Simulation summary

formula & system & functional & remark & E$_{vac}$ − E$_{F}$ [eV] \\
\hline
ordered NbSeS$_{0.5}$Te$_{0.5}$ & ultrathin sheet, on the lattice of Mo2Se2STe & rSCAN & doubtful & 5.00 \\